At the GGA-PBE level, Ti2SiPb [P-6m2] (-1% biaxial strain in the (0001) plane) shows a density of states within about 0.2 eV of the Fermi energy of 0.606 states/eV per atom, an E_strain of 1.525 meV per atom and a mean in-plane stress (negative in compression) of -1.124 GPa.

According to PBE+D3(BJ)+U, LaCeBr6 [P-6] (-2% uniaxial strain along [11-20]) has a magnetic moment per atom of 0.12 μB per atom.